monoclinic C3 N4 Ti8 in C2/m, V_Ti^× (next to 3 C and 2 N), 30-atom simulation cell, with respect to the elemental phases / PBEsol / formation energy 5.7 eV
monoclinic B1 Ga4 In2 P7 in Cm, Ga_In^× (site 1 of 2), 28-atom simulation cell, with respect to the elemental phases / r2SCAN+D3(BJ) (remark: doubtful: it includes the strain energy of another functional's geometry) / formation energy -0.4 eV